First-principles data

compound  space group  system  theory  remark  result  lab value
MgIn4Te4  P-3m1  -  r²SCAN+rVV10  -  equilibrium crystal shape (ECS) elongation 1; flatness of the Wulff polyhedron 1.06; mean specific surface energy of the Wulff polyhedron 0.39 J m⁻²; formation energy of a 5-nanometer particle -0.383 eV/atom; sphericity (Wulff construction) 0.92  -
NbPtAl  F-43m  (331) surface  DFT-r2SCAN  may be polar  E_surf 2.32 J m⁻²  -
K19BaO(CN2)8F3  C2  (40-1) surface  r²SCAN+rVV10  -  E_surf 0.33 J m⁻²  -
SrZn2Si2  I4/mmm  -  DFT-r2SCAN  -  shear modulus G 47 GPa; Young's modulus 116 GPa  -
AgNb2O6  Immm  -  DFT-r2SCAN  -  average volume per atom 12.7 A^3/atom  -
Li3TaPd3S4  P-43m  -  DFT-HSE06  -  theoretical smallest direct gap 1.68 eV  -
Ca3Zn3Al10Te20  P1  -  DFT-r2SCAN  -  E_form -0.73 eV/atom  -
Ge2SiO6  Ibam  -  DFT-HSE06  -  theoretical smallest direct gap 5.96 eV; density ρ 3.21 g/cm³; energy above the lowest-energy combination of other phases 34 meV per atom  -
Ba2SnB6O12 (0001)  R-3  -  DD-RSH-CAM, with the vacuum from r²SCAN  -  DD-RSH-CAM ionization energy (IE) of the lowest-energy facet 5.96 eV  -
Sr3Ru4O16  P-4  -  DFT-r2SCAN  -  bulk modulus B0 42 GPa  -
Na2Ca3(BN2)2(CN2)  P4_2/nnm  -  r²SCAN0  -  theoretical smallest direct gap 4.19 eV; density ρ 2.48 g/cm³; energy above the lowest-energy combination of other phases 24 meV per atom  -
thiospinel CuIr2S4 (100)  -  -  the study of adsorption in HSE06+D4 (starting from r²SCAN+rVV10's structures)  on one of two sides that nearly tie  S* adsorption energy ΔE_ads (hybrid DFT, HSE06+D4) -0.20 eV; E_ads(H) − E_ads(S) (HSE06+D4) -0.93 eV  -
Ag4HgCdGe2S8  P-4  -  a fit to the RPA's screening (on r²SCAN's bands)  -  range-separation parameter 1.24 Å⁻¹  -
SmRu2Si2  I4/mmm  -  DFT (LDA)  -  bulk modulus B0 165 GPa  -
KBaZrTaO6  F-43m  -  DFT-r2SCAN  -  E_form -3.28 eV/atom  -
tetragonal YC2  I4/mmm  -  rev-vdW-DF2  -  E_form -0.32 eV/atom  formation enthalpy = -26 kcal/mol, or -0.376 eV/atom (298.15 K)
CsSrSb  Pnma  -  HSE06+D3  -  average volume per atom 41.2 A^3/atom  -
NaBa23W7TcO48  F-43m  -  r²SCANh  -  magnetization M 0.00 μB per atom  -
ZrPt8Be4 (110)  I4/mmm  -  DFT-r2SCAN  -  E_surf 1.53 J m⁻²  -
Mg24Zn7RuO32  Pm-3m  -  DFT-HSE06  -  theoretical band gap 2.89 eV  -
LuCu2O4  I4_1/a  -  r²SCAN+U+rVV10  -  density ρ 8.32 g/cm³; energy above the lowest-energy combination of other phases -43 meV per atom  -
GaCrMo2O8  Cmm2  -  r²SCAN+U  -  theoretical band gap 1.24 eV  -
Ca3(BO3)2 (0001)  R-3c  -  DFT-r2SCAN  -  E_surf 0.68 J m⁻²  -
Ni8Ir18Sn  Immm  -  DFT-r2SCAN  -  density ρ 18.61 g/cm³; energy above the lowest-energy combination of other phases 70 meV per atom; cohesive energy 6.21 eV/atom; density of states at the Fermi energy 1.05 per eV per atom  -
NaLi7Zn4Ge4Se8S8 (010)  P1  against: water  band alignment (HSE06, as a correction to r²SCAN+rVV10)  from the mean of two faces 0.6 eV apart  CBM energy above the H⁺/H₂ level at pH 7 (HSE06) 0.94 eV; OER driving force of photogenerated holes at pH 7 from HSE06 0.80 eV; HSE06 limiting driving force for water splitting at pH 7 on the most stable surface 0.80 eV  -
Li2Pd2In  P-3m1  -  r²SCAN+rVV10  -  shear modulus G 17 GPa; Young's modulus 45 GPa  -
K2Sb4O11  R-3c  -  DFT-r2SCAN  -  E_form -1.64 eV/atom  -
KLiMgTe2  I-4m2  -  DFT-HSE06  -  theoretical band gap 3.01 eV  -
VSbO5  P4_12_12  -  r²SCAN+U  -  density ρ 3.86 g/cm³; energy above the lowest-energy combination of other phases -39 meV per atom  -
ZnCrO4  I-4  -  DFT-r2SCAN  -  shear modulus G 6 GPa; Young's modulus 13 GPa  -
Ac2GaN3 (010)  C2/c  against: GaN  r²SCAN+rVV10  about 1.3 eV more on a face of like energy  ionization potential (semilocal DFT) 2.28 eV; semilocal electron affinity χ = E_vac − EC 0.18 eV  -
TiMo2  P-3m1  -  DFT-r2SCAN  -  E_form -0.10 eV/atom  -